DFT results

| Crystal | Space group | Theory | Remark | Energy of mixing ΔE<sub>mix</sub> (reference states: CrRu<sub>5</sub> and CrPt<sub>5</sub>, both in space group P-62m) [meV/atom] |
|---|---|---|---|---|
| CrRu3Pt2 | Pm | r²SCAN | doubtful | 19.08 |